Computed values

With r2SCAN, we obtain for hexagonal RbKAgSb (space group #187) a ρ of 4.244 g/cm³, a mean distance to the closest neighbouring atom of 3.261 Å, a unit-cell parameter a of 5.152 Å, a unit cell dimension c of 12.06 Å and an average nearest-neighbor distance at the 3-coordinate Ag site of 2.975 Å.